## CH2CC adsorbed on Co/Si-terminated CoSi2(110)
optB88-vdW//rev-vdW-DF2 results
remark: the same calculation in rev-vdW-DF2 missed its lab check
ΔEf [CH₄(g)/H₂(g) reference]: 4.04 eV

## N_O point defect close to the interface of amorphous HfO₂ on amorphous InGaZn₄O₇, 2.9 Å into the amorphous InGaZn4O7 from interface 2, at a site bonded to 1 Ga + 3 Zn, Fermi level at the VBM of amorphous InGaZn4O7, against N2 molecules and O2 molecules
HSE06 results
remark: one site in one model; includes a wider rearrangement of the stack; not converged with the cell's size; its depth differs with its charge; not checked against measurements
defect formation energy E_f for q = +5: -5.30 eV
defect formation energy E_f for q = +4: -4.26 eV
defect formation energy E_f for q = +3: -2.19 eV
defect formation energy E_f for q = +2: 0.40 eV
defect formation energy E_f for q = +1: 2.47 eV

## SiH2OC(CH3)(CHC(CH3)(O)) adsorbed on Rh(100)
rev-vdW-DF2 results
remark: this method missed its lab check; some starts fell apart, so it may be short-lived
formation energy ΔEf with respect to gaseous CH₄, H₂O, SiH₄ and H₂: 1.98 eV

## C adatom on O-precovered, Si-terminated TaSi₂(10-12) (5.9 O/nm²), A = 1.53 nm²
rev-vdW-DF2 results
remark: this method missed its lab check on clean surfaces; the surface itself rearranges
ΔEf [CH₄(g)/H₂(g) reference]: 1.48 eV
change in adsorption energy relative to the clean surface (positive = weaker binding): -0.39 eV

## fluorine-on-oxygen substitutional defect in amorphous indium-gallium-zinc oxide (In:Ga:Zn molar ratio of 5:1:6), EF at CBM, vs. ½F₂ and ½O₂, original O-site coordination: 1 Ga (1.84 Å) + 2 In (2.06, 2.16 Å)
HISS results
remark: a learned potential made the glass; not checked against measurements; one site in one model; includes a lasting rearrangement of the glass
E^f (q = +1): -0.64 eV

## Cu(cyclo[CH2CH2CHCHCH2CHCHCH])(hfac) adsorbed on Al/Cu-terminated η2-CuAl(001) (axes b < c < a), hfac: hexafluoroacetylacetonate
optB88-vdW//rev-vdW-DF2 results
remark: the same calculation in rev-vdW-DF2 missed its lab check; close to its periodic image, so may depend on the cell's size
formation energy w.r.t. Cu(s) + CH₄(g) + H₂O(g) + HF(g) + H₂(g): 13.79 eV

## Al_Si near the SiO₂/Al₀.₂₅Ga₀.₇₅N heterointerface on the polar faces, 1.7 Å into the amorphous SiO2 from interface 1, the metal face, (0001), of Al0.25Ga0.75N against SiO2, at a site bonded to 4 O, Fermi level at the VBM of Al0.25Ga0.75N, against fcc Al and Si
r2SCAN results
remark: one site in one model; not checked against measurements
defect formation energy E_f for q = +1: 2.22 eV
defect formation energy E_f for q = 0: 2.08 eV
defect formation energy E_f for q = -1: 2.57 eV

## a Mo vacancy near the interface of amorphous HfO2 on monolayer MoS2, 3.0 Å into the monolayer MoS2 from interface 1, at a site bonded to 6 S, Fermi level at the VBM of monolayer MoS2, against bcc Mo
HISS results
remark: one site in one model; the carrier is trapped on other atoms nearby; not converged with the cell's size; a hybrid's energy for a metal is a doubtful reference; not checked against measurements
defect formation energy E_f for q = -2: 10.28 eV
defect formation energy E_f for q = -3: 12.47 eV

## Al(CH3)2 adsorbed on Al/Co-terminated CoAl(110) precovered with 14.3 Al per nm², 0.91 nm² cell
optB88-vdW//rev-vdW-DF2 results
remark: the same calculation in rev-vdW-DF2 missed its lab check on clean surfaces; an adsorbed state may be short-lived
formation energy relative to Al(s), CH₄(g) and H₂(g): 0.45 eV
change in adsorption energy relative to the clean surface (positive = weaker binding): 0.66 eV

## interstitial F in amorphous In-Ga-Zn oxide (In:Ga:Zn = 2:1:3), at a site where it rests at charge -1 as a fluoride ion, with F bonded to Zn at 2.09 Å, In at 2.27 Å, In at 2.37 Å, Fermi level at the conduction band minimum, against ½F2
r2SCAN results
remark: a learned potential made the glass; not checked against measurements; one site in one model
E^f (q = -1): -3.29 eV

## NH₂ on Ru(0001) + 1.9 Me-amd/nm² precoverage, 1.59 nm² cell, Me-amd: N,N'-dimethylacetamidinate
rev-vdW-DF2 results
remark: this method missed its lab check on clean surfaces
ΔEf [NH₃(g)/H₂(g) reference]: -0.52 eV

## single O vacancy near where Al₂O₃ meets the As-terminated (001) face of GaAs, 2.2 Å into the amorphous Al2O3 from interface 1, the upper As-terminated (001) face of GaAs against Al2O3, at a site bonded to 4 Al, Fermi level at the VBM of GaAs, against O2 molecules
r2SCAN results
remark: one site in one model; a nearby site is lower; a lower state of another sort isn't counted; includes a wider rearrangement of the stack; not converged with the cell's size; a lower structure may be missing; not checked against measurements
defect formation energy E_f for q = +2: 6.16 eV

## Mo(CO) adsorbed on Mo/Si-terminated tetragonal MoSi2(110)
RPBE//rev-vdW-DF2 results
remark: the same calculation in rev-vdW-DF2 missed its lab check; some starts fell apart, so it may be short-lived
ΔE_form (ref. Mo(s), CH₄(g), H₂O(g), H₂(g)): 3.09 eV

## cyclo[CCCHCHCHCH] adsorbed on Si-terminated tetragonal WSi2(112) precovered with 14.5 Si per nm², A = 1.24 nm²
r2SCAN+rVV10//rev-vdW-DF2 results
remark: the same calculation in rev-vdW-DF2 missed its lab check on clean surfaces; the surface itself rearranges; an adsorbed state may be short-lived; the search may have missed a lower arrangement of the layer
ΔEf [CH₄(g)/H₂(g) reference]: 6.33 eV
change in adsorption energy relative to the clean surface (positive = weaker binding): -0.91 eV

## Mo(HBr)NBr₃/β-Mo₂N(001) (mixed Mo/N termination)
r2SCAN+rVV10//rev-vdW-DF2 results
remark: the same calculation in rev-vdW-DF2 missed its lab check; some starts fell apart, so it may be short-lived
ΔE_form (ref. Mo(s), HBr(g), NH₃(g), H₂(g)): -6.34 eV

## adsorbed CH₂C(C)CH₂ on the Al-terminated ZrAl₃(110) slab in the D0₂₃ structure
RPBE//rev-vdW-DF2 results
remark: the same calculation in rev-vdW-DF2 missed its lab check
ΔEf [CH₄(g)/H₂(g) reference]: 5.33 eV

## Ta(CH₃OH)(CH₃O)₄(NH) adsorbed on (10-11)-oriented ε-TaN terminated by nitrogen atoms
rev-vdW-DF2 results
remark: this method missed its lab check; some starts fell apart, so it may be short-lived
formation energy w.r.t. Ta(s) + CH₄(g) + H₂O(g) + NH₃(g) + H₂(g): -2.42 eV

## CH(SiI)CHCHCHCH ring adsorbed on the silicon-terminated (210) face of HfSi (axes ordered b < c < a)
rev-vdW-DF2 results
remark: this method missed its lab check; some starts fell apart, so it may be short-lived
formation energy ΔEf with respect to gaseous HI, SiH₄, CH₄ and H₂: 3.17 eV

## Si-terminated NbSi₂(10-12) with 9.8 Si per nm² preadsorbed plus adsorbed atomic H, A = 1.53 nm²
RPBE//rev-vdW-DF2 results
remark: the same calculation in rev-vdW-DF2 missed its lab check on clean surfaces
formation energy referenced to gas-phase H₂: -0.37 eV
change in adsorption energy relative to the clean surface (positive = weaker binding): -0.05 eV

## NH₂(ads) on NH-precovered Mo(321) with a NH areal density of 12.6 × 10^14 cm⁻², A = 1.11 nm²
r2SCAN+rVV10//rev-vdW-DF2 results
remark: the same calculation in rev-vdW-DF2 missed its lab check on clean surfaces
ΔEf [NH₃(g)/H₂(g) reference]: -1.75 eV
change in adsorption energy relative to the clean surface (positive = weaker binding): 0.11 eV

## cyclo-C(CH)CHCHCHCH adsorbed on Ir(100)
optB88-vdW//rev-vdW-DF2 results
remark: the same calculation in rev-vdW-DF2 missed its lab check
ΔEf [CH₄(g)/H₂(g) reference]: 4.45 eV

## F_O in a-InGaZnO₄, ½F₂ and ½O₂ reservoirs, electron chemical potential at the CBM, O site with Ga/Zn/In bonds of 1.86/1.97/2.21 Å in the defect-free cell
DD-PBE0 results
remark: a learned potential made the glass; not checked against measurements; one site in one model; includes a lasting rearrangement of the glass
E^f (q = +1): -0.36 eV

## interstitial H in amorphous In-Hf-O with an In/Hf atomic ratio of 5/1, mean over sites, EF = Ec, versus ½H₂
DD-PBE0 results
remark: a learned potential made the glass; not checked against measurements
E^f (q = +1): -0.38 eV
formation energy in charge state -1 (hydride configurations only for charge -1): 0.84 eV

## NiCl adsorbed on the mixed nickel/silicon-terminated (111) face of NiSi already carrying 7.8 nickel adatoms per square nanometer, A = 1.16 nm²
optB88-vdW//rev-vdW-DF2 results
remark: the same calculation in rev-vdW-DF2 missed its lab check on clean surfaces
formation energy relative to Ni(s), HCl(g) and H₂(g): -1.60 eV
change in adsorption energy relative to the clean surface (positive = weaker binding): 0.30 eV